DFT results

Within harmonic transition-state theory on RPBE//rev-vdW-DF2, the reaction Sc(acac)3* → Sc(CH3C(O)CHC(CH2)O)(acac)2* + H* on Al/Sc-terminated Al3Sc(111) precovered with 1.5 acac per nm² (2.03 nm² cell, acac: acetylacetonate) (remark: the barrier may be too high, as the path starts above the reactants' lowest state; the layer rearranges into a higher form than its reference, and a lower one may exist; may be too fast, as any rise to the separated fragments isn't counted; the reactant is unbound in this method, so this means little) is found to have a log10 k_fwd (s⁻¹) at 200 °C of 1.8, a log10 k_fwd (s⁻¹) at 300 °C of 3.8 and a log10 k_fwd (s⁻¹) at 400 °C of 5.1. Within harmonic transition-state theory on RPBE//rev-vdW-DF2, the reaction AlH(N(CH3)3)* → Al(N(CH3)3)* + H* on Al/Cu-terminated η2-CuAl(001) (axes b < c < a) is found to have a log10 k_fwd (s⁻¹) at 200 °C of 7.1, a log10 k_fwd (s⁻¹) at 300 °C of 8.2, a log10 k_fwd (s⁻¹) at 400 °C of 8.9 and a log₁₀(k_−1/s⁻¹), reverse step, per site with θ = 1 for each reacting adsorbate, T = 300 °C of 8.5. the reaction Ru(cod)(CO)3* + O* → Ru(CO)3* + cyclo[CH(O)CH2CH2CHCHCH2CH2CH]* on Ru(0001) precovered with 7.5 O per nm² (1.59 nm² cell, cod: 1,5-cyclooctadiene) was studied in harmonic transition-state theory on rev-vdW-DF2 (remark: this method missed its lab check on clean surfaces' barriers; a ligand is bound by another atom than usual; the barrier may be far too high, as the path may not begin at the reactant's lowest pose; the path's real top is probably higher; only an estimate, as no saddle converged; may be too fast, as any rise to the separated fragments isn't counted), where its log10 of the site-normalized forward rate constant in s⁻¹ at unit coverages, 200 °C equals -24.6, its log10 of the site-normalized forward rate constant in s⁻¹ at unit coverages, 300 °C equals -17.5 and its log10 of the site-normalized forward rate constant in s⁻¹ at unit coverages, 400 °C equals -12.6. the loss of one H atom from adsorbed CH₃N(CH)CH₃ to the Al/Ru-terminated RuAl(110) surface, leaving CH₃N(CH)CH₂* and H* was studied in harmonic transition-state theory on rev-vdW-DF2 (remark: this method missed its lab check on barriers), where its log10 k_fwd (s⁻¹) at 200 °C equals 7.6, its log10 k_fwd (s⁻¹) at 300 °C equals 8.7, its log10 k_fwd (s⁻¹) at 400 °C equals 9.4 and its log₁₀(k_−1/s⁻¹), reverse step, per site with θ = 1 for each reacting adsorbate, T = 300 °C equals 6.2. HCHO* → HCO* + H* on Al/Cu-terminated θ-CuAl₂(101) was studied in harmonic transition-state theory on optB88-vdW//rev-vdW-DF2 (remark: the same calculation in rev-vdW-DF2 missed its lab check on barriers), where its log10 k_fwd (s⁻¹) at 200 °C equals 2.7, its log10 k_fwd (s⁻¹) at 300 °C equals 4.6, its log10 k_fwd (s⁻¹) at 400 °C equals 5.9 and its base-10 logarithm of the reactive sticking coefficient at 300 °C equals 0.0. Within harmonic transition-state theory on r2SCAN+rVV10//rev-vdW-DF2, the reaction Al(N(CH3)2)(Cp)* → Al(Cp)* + N(CH3)2* on Al-terminated D023-ZrAl3(110) (remark: the same calculation in rev-vdW-DF2 missed its lab check on barriers) is found to have a log10 k_fwd (s⁻¹) at 200 °C of 4.9, a log10 k_fwd (s⁻¹) at 300 °C of 6.4, a log10 k_fwd (s⁻¹) at 400 °C of 7.5 and a log₁₀(k_−1/s⁻¹), reverse step, per site with θ = 1 for each reacting adsorbate, T = 300 °C of 4.5. Within harmonic transition-state theory on optB88-vdW//rev-vdW-DF2, the reaction MoCp(CO)2(NO)* → MoCp(CO)2* + NO* on Mo(321) precovered with 1.8 (Cp) per nm² (1.67 nm² surface supercell) (remark: the same calculation in rev-vdW-DF2 missed its lab check on clean surfaces' barriers; an adsorbed state may be short-lived; the saddle has no imaginary mode on a rigid slab; may be too fast, as any rise to the separated fragments isn't counted) is found to have a log10 k_fwd (s⁻¹) at 200 °C of 2.5, a log10 k_fwd (s⁻¹) at 300 °C of 4.3 and a log10 k_fwd (s⁻¹) at 400 °C of 5.5. the reaction TiCpCl3* + H* → TiCpCl2* + HCl* on Si-terminated C54-TiSi2(111) precovered with 13.9 H per nm² (1.36 nm² surface supercell) was studied in harmonic transition-state theory on optB88-vdW//rev-vdW-DF2 (remark: the same calculation in rev-vdW-DF2 missed its lab check on clean surfaces' barriers; the surface itself rearranges; may include a further rebuilding of the surface; may be too fast, as any rise to the separated fragments isn't counted), where its log10 of the site-normalized forward rate constant in s⁻¹ at unit coverages, 200 °C equals -2.8, its log10 of the site-normalized forward rate constant in s⁻¹ at unit coverages, 300 °C equals 0.0 and its log10 of the site-normalized forward rate constant in s⁻¹ at unit coverages, 400 °C equals 2.0. the decomposition CH₃OH* → CH₃* + OH* at 1.6 (EtCp) nm⁻² precoverage on Ir(211) (1.82 nm² surface supercell) was studied in harmonic transition-state theory on rev-vdW-DF2 (remark: this method missed its lab check on clean surfaces' barriers), where its log10 k_fwd (s⁻¹) at 200 °C equals -1.1, its log10 k_fwd (s⁻¹) at 300 °C equals 1.3, its log10 k_fwd (s⁻¹) at 400 °C equals 3.0, its log₁₀(k_−1/s⁻¹), reverse step, per site with θ = 1 for each reacting adsorbate, T = 300 °C equals -9.3 and its log10(reaction probability per collision from the gas) at 300 °C, site blocking by the layer ignored equals -8.7. the reaction Si(CH3)2(OC(CF3)(CHC(CF3)(O)))* → Si(CH3)(OC(CF3)(CHC(CF3)(O)))* + CH3* on Cu(111) was studied in harmonic transition-state theory on RPBE//rev-vdW-DF2, where its log10 k_fwd (s⁻¹) at 200 °C equals 0.6, its log10 k_fwd (s⁻¹) at 300 °C equals 2.8, its log10 k_fwd (s⁻¹) at 400 °C equals 4.3 and its log₁₀(k_−1/s⁻¹), reverse step, per site with θ = 1 for each reacting adsorbate, T = 300 °C equals 9.2. *Al(C₂H₅)₂Cl → *Al(C₂H₅)Cl + *C₂H₅ on the Al-terminated (10-11) facet of Ni₂Al₃ was studied in harmonic transition-state theory on RPBE//rev-vdW-DF2, where its log10 k_fwd (s⁻¹) at 200 °C equals 9.2, its log10 k_fwd (s⁻¹) at 300 °C equals 9.6, its log10 k_fwd (s⁻¹) at 400 °C equals 10.0, its log₁₀(k_−1/s⁻¹), reverse step, per site with θ = 1 for each reacting adsorbate, T = 300 °C equals 6.2 and its base-10 logarithm of the reactive sticking coefficient at 300 °C equals -0.4. Within harmonic transition-state theory on RPBE//rev-vdW-DF2, the reaction HfCp2(NH)Cl* → Hf(HCl)Cp2N* on Hf/N-terminated HfN(100) (remark: the barrier may be far too high, as the path may not begin at the reactant's lowest pose; the path's real top is probably higher; probably too high; only an estimate, as no saddle converged; a reactant or product has no intact minimum) is found to have a log10 k_fwd (s⁻¹) at 200 °C of -14.6, a log10 k_fwd (s⁻¹) at 300 °C of -9.3 and a log10 k_fwd (s⁻¹) at 400 °C of -5.6. Within harmonic transition-state theory on rev-vdW-DF2, the elementary step SiH₃N(CH₃)₂* → N(CH₃)₂* + SiH₃* on the Si-terminated tetragonal WSi₂(112) slab bearing 14.5 F per nm² (1.24 nm² surface supercell) (remark: this method missed its lab check on clean surfaces' barriers; the surface itself rearranges; the layer rearranges into a higher form than its reference, and a lower one may exist; the layer has a lower arrangement that the search missed; the barrier may be too high, as the path starts above the reactants' lowest state; may include a further rebuilding of the surface; may be too fast, as any rise to the separated fragments isn't counted) is found to have a log10 k_fwd (s⁻¹) at 200 °C of -15.9, a log10 k_fwd (s⁻¹) at 300 °C of -10.7 and a log10 k_fwd (s⁻¹) at 400 °C of -7.1. the formation of adsorbed Cp and SiI₃ from adsorbed cyclo[CH(SiI₃)CHCHCHCH] on silicon-terminated hexagonal MoSi₂(10-11) was studied in harmonic transition-state theory on optB88-vdW//rev-vdW-DF2 (remark: the same calculation in rev-vdW-DF2 missed its lab check on barriers), where its log10 k_fwd (s⁻¹) at 200 °C equals 1.8, its log10 k_fwd (s⁻¹) at 300 °C equals 3.9, its log10 k_fwd (s⁻¹) at 400 °C equals 5.4 and its base-10 logarithm of the reactive sticking coefficient at 300 °C equals -1.4. the surface step Al(acac)Cl₂* → AlCl₂* + acac* on NiAl(100), Al-terminated slab (acac: acetylacetonate) was studied in harmonic transition-state theory on rev-vdW-DF2 (remark: this method missed its lab check on barriers; an adsorbate has partly split; DFT didn't follow the whole path), where its log10 k_fwd (s⁻¹) at 200 °C equals 4.3, its log10 k_fwd (s⁻¹) at 300 °C equals 6.0 and its log10 k_fwd (s⁻¹) at 400 °C equals 7.1. the reaction Rh(EtCp)(chd)* → Rh(cyclo[CH2CHCHCHCHCH])(EtCp)* + H* on Rh(211) precovered with 11.2 H per nm² (1.78 nm² cell, chd: 1,3-cyclohexadiene) was studied in harmonic transition-state theory on optB88-vdW//rev-vdW-DF2 (remark: the same calculation in rev-vdW-DF2 missed its lab check on clean surfaces' barriers; the barrier may be far too high, as the path may not begin at the reactant's lowest pose; only an estimate, as no saddle converged; may be too fast, as any rise to the separated fragments isn't counted; further bonds break past the saddle), where its log10 k_fwd (s⁻¹) at 200 °C equals 4.5, its log10 k_fwd (s⁻¹) at 300 °C equals 6.1, its log10 k_fwd (s⁻¹) at 400 °C equals 7.3 and its log10(reaction probability per collision from the gas) at 300 °C, site blocking by the layer ignored equals 0.0. Within harmonic transition-state theory on optB88-vdW//rev-vdW-DF2, the surface reaction Al(CH₃CH(CH₂)CH₃)(C5H5)* → Al(CH₃CH(CH₂)CH₃)* + C5H5* on RhAl(110) (Al/Rh termination) (remark: the same calculation in rev-vdW-DF2 missed its lab check on barriers; an adsorbate's ring lies on the surface, and has nearly left its metal) is found to have a log10 k_fwd (s⁻¹) at 200 °C of 11.3, a log10 k_fwd (s⁻¹) at 300 °C of 11.7 and a log10 k_fwd (s⁻¹) at 400 °C of 12.0. Within harmonic transition-state theory on r2SCAN+rVV10//rev-vdW-DF2, the reaction Co(acac)2* → Co(acac)* + acac* on Si-terminated CoSi2(111) precovered with 4.7 I per nm² (1.49 nm² cell, acac: acetylacetonate) (remark: the same calculation in rev-vdW-DF2 missed its lab check on clean surfaces' barriers; getting through the layer probably has a higher barrier; may be too fast, as any rise to the separated fragments isn't counted; may be bound too weakly, as this method favours another spin) is found to have a log10 k_fwd (s⁻¹) at 200 °C of 13.0, a log10 k_fwd (s⁻¹) at 300 °C of 13.1, a log10 k_fwd (s⁻¹) at 400 °C of 13.1 and a log10(reaction probability per collision from the gas) at 300 °C, site blocking by the layer ignored of 0.0. Within harmonic transition-state theory on RPBE//rev-vdW-DF2, the reaction Hf(CH3O)(MeCp)2(CH3)* → Hf(CH3O)(MeCp)(CH3)* + (MeCp)* on Si-terminated HfSi(210) (axes b < c < a) (remark: DFT didn't follow the whole path; the reactant is unbound in this method, so this means little) is found to have a log10 k_fwd (s⁻¹) at 200 °C of 4.9, a log10 k_fwd (s⁻¹) at 300 °C of 6.6 and a log10 k_fwd (s⁻¹) at 400 °C of 7.8. the elementary step SiCl₂* + * → SiCl* + Cl* on Mo₅Si₃(110) with Si termination was studied in harmonic transition-state theory on RPBE//rev-vdW-DF2, where its log10 k_fwd (s⁻¹) at 200 °C equals 3.2, its log10 k_fwd (s⁻¹) at 300 °C equals 4.8, its log10 k_fwd (s⁻¹) at 400 °C equals 6.0, its log₁₀(k_−1/s⁻¹), reverse step, per site with θ = 1 for each reacting adsorbate, T = 300 °C equals 3.1 and its base-10 logarithm of the reactive sticking coefficient at 300 °C equals 0.0.